1. LiNbO3-type ZnGeO₃ in R3c, #161, (11-20) facet, 10.2 Å film: rigid-ion Morse (force field) γ_surf 1.95 J m-2
2. TiN, (110) facet, 9.0 Å film: MEAM (force field) γ_surf 3.25 J m-2
3. Bi₂O₂S in I4/mmm, #139, (101) facet, 3.7 Å film: PET-OMat-S (machine-learned potential) γ_surf 0.27 J m-2
4. Hf₂PtNiSn₂ in R3m, #160, (11-20) facet, 6.6 Å film: PET-OMat-S (machine-learned potential) γ_surf 1.71 J m-2
5. In2AlP3 in Imm2, (010) surface, 12.2 Å film: PBE+D3(BJ) (remark: doubtful: it includes the strain energy of another functional's geometry) γ_surf 0.88 J m-2
6. PtNi3Al4 in P4/mmm, (110) surface, 6.1 Å film: DFT (PBEsol) γ_surf 1.64 J m-2
7. SrSi₂ in P4₃32, #212, (001) facet, 9.7 Å film: DFT (r2SCAN) γ_surf 0.94 J m-2
8. Sr₄PdPb in Pmn2₁, #31, (100) facet, 10.7 Å film: vdW-DF-cx (remark: doubtful: it includes the strain energy of another functional's geometry) γ_surf 0.71 J m-2
9. cubic ZrN, (001) facet, 11.5 Å film: DFT (PBE) γ_surf 1.36 J m-2
10. TaW in P2/m, #10, (100) facet, 6.6 Å film: DFT (PBE) γ_surf 3.32 J m-2
11. TiTaC in P3m1, #156, (11-20) facet, 6.1 Å film: optB88-vdW (remark: doubtful: it includes the strain energy of another functional's geometry) γ_surf 3.21 J m-2
12. D022 VNi₃, (100) facet, 5.3 Å film: WC (remark: doubtful: it includes the strain energy of another functional's geometry) γ_surf 3.36 J m-2
13. double perovskite Ba₂LiOsO₆, (110) facet, 8.6 Å film: DFT (PBEsol) γ_surf 0.68 J m-2
14. ScNbO₄ in I4₁/a, #88, (001) facet, 5.3 Å film: MACE-MPA-0 (machine-learned potential) γ_surf 0.48 J m-2
15. RuIr in R-3m, #166, (10-11) facet, 7.0 Å film: DFT (PBE) γ_surf 2.66 J m-2
16. Ni₃In₂Sb₂ in C2/m, #12, (001) facet, 5.0 Å film: DFT (PBEsol) γ_surf 0.67 J m-2